Simulation summary

| crystal | system | method | remark | doping-induced shift of the vacuum level at the positive polar face relative to that at the negative polar face [eV] |
|---|---|---|---|---|
| a free-standing (001) film of 6 cation layers cut from polar orthorhombic (Pca21) ZrO2 | polar axis c, 1×2 cell, with 2 × (OH⁻ added on the positive face and H⁺ added on the negative face), doped with 2 Y for Zr and 1 O vacancy per 53 Å² cell, dopants in the middle layers | r2SCAN+rVV10 | not checked against measurements; the doped film is only metastable; includes a rearrangement of a face; sensitive to the arrangement of H; its sign can depend on which middle layer the dopants took | -1.39 |